Simulation summary

- ZnSb2 (P43212): r²SCAN+rVV10 modulus of elasticity in shear 30 GPa, modulus of elasticity in tension 74 GPa
- Zn10Si9As12P4Te4 (I-4): r²SCANh formation enthalpy -0.32 eV/atom